Simulation summary

We ran r²SCAN on La₂Ir₃AgGa₄ in P4̄m2 and found that its Ag 4d PDOS per atom integrated over occupied states is 9.7, its occupied Ag 4d band centre relative to E_F is -5.66 eV, its Ga 4s PDOS per atom integrated over occupied states is 1.2, its occupied Ga 4s band centre relative to E_F is -6.95 eV, its Ga 4p PDOS per atom integrated over occupied states is 2.1 and its occupied Ga 4p band centre relative to E_F is -3.22 eV. We ran r²SCAN on Sc₂ZnGa₉ in P4/mmm and found that its imaginary part of the interband dielectric function at 0.5 eV is 139, its imaginary part of the interband dielectric function at 0.75 eV is 90, its imaginary part of the interband dielectric function at 1 eV is 80, its imaginary part of the interband dielectric function at 1.25 eV is 63, its imaginary part of the interband dielectric function at 1.5 eV is 59 and its imaginary part of the interband dielectric function at 2 eV is 34. We ran r²SCAN on HfNi₅ in P6/mmm and found that its lightness (L*) is 83, its CIELAB a* (+ red, − green) is -1, its CIELAB b* is 4 and its colour coordinate C* (CIELAB) is 4. We ran r²SCAN on Mg₄Ni₅Sb₄ in R3m and found that its volume-specific absorption cross-section σ_abs/V of a small sphere in H₂O (400–700 nm) is 12 μm²/μm³ and its volume-specific absorption cross-section σ_abs/V of a small sphere in H₂O (700–1350 nm) is 15 μm²/μm³. We ran r2SCAN + spin-orbit coupling on Ba₂InTe₄ in P1̄ and found that its hole-band spin splitting is 0.00 meV, its k-linear spin-splitting coefficient of the valence band is 0.00 eV Å, its spin-orbit-induced spin splitting in the conduction band is 0.00 meV and its conduction band spin splitting parameter α_c is 0.00 eV Å. When Mn₂NbTe₃ in P2₁/m is calculated with r2SCAN+rVV10, the mean atoms-in-molecules (AIM) basin volume for Mn is 14.0 Å^3, the mean atoms-in-molecules (AIM) basin volume for Nb is 17.2 Å^3 and the mean atoms-in-molecules (AIM) basin volume for Te is 38.3 Å^3. When SrLaZn₄ in Pmmm is calculated with r²SCAN, the Re(ε) at 633 nm is -9.1 and the ε″(633 nm) is 8.7. We ran r²SCAN on Sc3Au2Ga3 in P-62m and found that its Re(ε) at 633 nm is -6.2 and its ε″(633 nm) is 16. When Rh₄PtZn₅ in P4/mmm is calculated with r²SCAN, the volume-specific absorption cross-section σ_abs/V of a small sphere in H₂O (400–700 nm) is 19 μm²/μm³ and the volume-specific absorption cross-section σ_abs/V of a small sphere in H₂O (700–1350 nm) is 6.8 μm²/μm³. We ran r2SCAN+rVV10 on TcI₄ in P2/c and found that its electron band mass is 2.10 m0. When CuIn₂PS₂ in I4̄m2 is calculated with r²SCAN, the C11 is 123 GPa, the C12 is 34.7 GPa, the C13 is 58.6 GPa, the C33 is 91.0 GPa, the C44 is 38.4 GPa and the C66 is 17.4 GPa. When antimony-121 Mössbauer spectra of Sr₂MgSbAs in Cmc2₁ is calculated with r2SCAN+rVV10, the Sb isomer shift relative to InSb is 1.52 mm/s, the electric quadrupole interaction parameter eQV_zz for antimony is 5.30 mm/s, the electric field gradient (EFG) V_zz at antimony nuclei is -12.1 ×10²¹ V/m² and the antimony electric field gradient (EFG) asymmetry parameter is 0.72.